Computed values

| crystal | symmetry | method | average DOS within approximately ±0.4 eV of the Fermi level [states/eV per atom] |
|---|---|---|---|
| ordered PtSe1.5Te0.5 | P2/m, No. 10 | HSE12 | 0.158 |
| RhCuAl2 | Fm-3m, No. 225 | r2SCAN meta-GGA | 0.356 |